Computed values

GaAlIn2O6 (space group Cm), (001) plane strained biaxially by +1.5%
functional: GGA-PBEsol
mean electron mass: 0.24 m_e

ordered Ge2.5Sn0.5N4 (space group R-3m)
functional: GGA-PBEsol
mean electron mass: 0.18 m_e

ordered Cd0.5Zn0.5Te (space group P-4m2), uniaxial strain ∥ [001]: -0.8%
functional: PBEsol+D3(BJ)
mean electron mass: 0.08 m_e

NbTaNa2O6 (space group R3), +1.5% equibiaxial strain in (0001), other strain components zero
functional: AM05
remark: doubtful: the k-points may have missed a band edge, or a crossing of bands
mean electron mass: 2.92 m_e

ZnCd2Cl6 (space group C2/m), +1.6% equibiaxial strain in (010), other strain components zero
functional: optB86b-vdW
mean electron mass: 0.38 m_e

ZrS2 (space group P21/c), +1.6% biaxial strain in the (010) plane, other dimensions held
functional: GGA-PBEsol
mean electron mass: 0.57 m_e

AgLiCl2 (space group R-3m), uniaxial strain ∥ [0001]: -3%
functional: GGA-PBEsol
mean electron mass: 0.37 m_e

TiZrPb2O6 (space group P4/mmm), pressure: 3 GPa
functional: r²SCAN
remark: doubtful
mean electron mass: 0.80 m_e

Hf2BaCaO6 (space group Amm2)
functional: GGA-PBE
mean electron mass: 0.64 m_e

LaYAl2O6 (space group P4/mmm)
functional: RPBE
mean electron mass: 0.55 m_e

Na3SbO4 (space group P-43n), +2% biaxial strain in the (111) plane
functional: PW91
mean electron mass: 0.44 m_e

In2YN3 (space group P-3m1)
functional: DFT-LDA
mean electron mass: 0.15 m_e

GaRhLi2O4 (space group P-3m1)
functional: AM05
mean electron mass: 0.39 m_e

SnZrPb2O6 (space group I4mm)
functional: GGA-PBEsol
mean electron mass: 0.32 m_e

PbSiP2 (space group P3m1)
functional: r2SCAN+rVV10
mean electron mass: 0.32 m_e

ordered Ga0.5Al1.5O3 (space group R3), uniaxially strained by +3% along [0001], zero transverse strain
functional: GGA-PBEsol
mean electron mass: 0.36 m_e

α-VAg3O4, (001) plane strained biaxially by -1.5%
functional: GGA-PBE
mean electron mass: 1.42 m_e

AlGaIn2N4 (space group Pm), uniaxial strain ∥ [010]: -1%
functional: GLLB-SC
mean electron mass: 0.15 m_e

HgCd5Te6 (space group Cm)
functional: DFT-LDA
mean electron mass: 0.03 m_e

NbBiSr2O6 (space group Pmm2), lattice parameters set to Ba2BiNbO6 values
functional: GGA-PBE
remark: doubtful
mean electron mass: 2.11 m_e

Sn2GeSiO8 (space group Cmm2)
functional: GGA-PBE
mean electron mass: 0.22 m_e

ordered ZrS1.5Se0.5 (space group P3m1)
functional: rev-vdW-DF2
mean electron mass: 0.74 m_e

thortveitite-type Lu2Si2O7
functional: GGA-PBEsol
mean electron mass: 0.45 m_e

HfLa2SrO6 (space group P21/c), +2.4% [001]/[010] shear strain
functional: DFT-LDA
remark: doubtful
mean electron mass: 1.84 m_e